Calculated properties

r2SCAN run on InSb2S4F, Ge substituting for Sb (5-fold site) in a sheet, 1 in 8 finished: substitution energy = 0.6 eV
r2SCAN run on Ti3InAl2 [#123], niobium substituting for titanium (next to 8 Al and 4 Ti), 1 in every 12 substituted finished: substitution energy = 0.1 eV
PBEsol run on Ag2HgI4 [#111], aluminum substituting for mercury, 1 in every 4 substituted finished: substitution energy = -0.1 eV
r2SCAN run on orthorhombic SrCuO2, silver substituting for strontium, 1 in every 8 substituted finished: substitution energy = 5.7 eV